Calculated properties

TiNbAl₆ (Cmmm, #65) / PBE (remark: without LO-TO splitting) / highest zone-center phonon 374 cm⁻¹
HfSnO4 (Cmmm), +0.8% biaxial strain in the (001) plane / CHGNet 0.3.0+D3(BJ) (machine-learned potential) (remark: without LO-TO splitting) / highest zone-center phonon 669 cm⁻¹
Al4P2AsSb (Pmm2), -3% biaxial strain in the (010) plane / GFN1-xTB (tight binding) (remark: without LO-TO splitting) / highest zone-center phonon 434 cm⁻¹
Sr₂HfZrO₆ (P4/m, #83) / MACE-MPA-0 (machine-learned potential) (remark: without LO-TO splitting) / highest zone-center phonon 746 cm⁻¹
RuCuAl₂ (Cmmm, #65) / LDA (remark: without LO-TO splitting) / highest zone-center phonon 414 cm⁻¹
GeSnN₂ (R-3m, #166) / PBE (remark: without LO-TO splitting) / highest zone-center phonon 440 cm⁻¹
L12 TaIr₃ (Pm-3m, #221) / PBE (remark: without LO-TO splitting) / highest zone-center phonon 172 cm⁻¹
Hg2SSe (P-4m2) / MACE-MPA-0 (machine-learned potential) (remark: without LO-TO splitting) / highest zone-center phonon 202 cm⁻¹